Calculated properties

| compound | symmetry | case | functional | remark | result |
|---|---|---|---|---|---|
| Co-Cu compound Co₄Cu | I4/mmm | - | PBEsol+DMFT | - | highest long-lived on-site d-electron moment in the paramagnetic (PM) phase 0.969 Bohr magnetons; largest instantaneous d-shell magnetic moment 1.657 Bohr magnetons |
| manganese cobalt oxide MnCoO₄ | C2/m | sheet, 3 ML | HISS | doubtful: this k-mesh is coarse for a metal | ionization potential (IP) 10.09 eV |
| manganese cobalt germanide MnCo₂Ge | Fm3̄m | cadmium-for-manganese substitution, 1 of 8 replaced | PET-OMat-S (machine-learned potential) | - | ΔE_sub 2.06 eV |
| Ta-Mn-Rh compound Ta₅Mn₄Rh | P4/mmm | (101)-oriented surface, 11.8 Å thick layer | DFT (PBEsol) | - | surface energy σ 3.27 J/m² |
| gold gallium telluride AuGaTe₂ | P1 | neutral gold on the gallium site (next to 1 Au and 4 Te), 32-atom cell, chemical potentials of the pure elements | N12 | doubtful: it includes the strain energy of another functional's geometry | ΔEf 1.31 eV |
| Bi-Pd compound Bi₂Pd | Fm3̄m | neutral palladium monovacancy, Pd-rich case, periodic cell with 24 atoms | DFT (PBEsol) | - | ΔEf 1.25 eV |
| ordered Mg₀.₂₅Cd₀.₇₅O | Cmmm | neutral hydrogen interstitial defect, 32-atom cell, chemical potentials of the pure elements | DFT (PBEsol) | - | ΔEf 0.64 eV |
| CO₂Rb | Pbam | (010)-oriented surface, 5.6 Å thick layer | hybrid DFT (HSE06) | - | calculated energy gap 0.00 eV |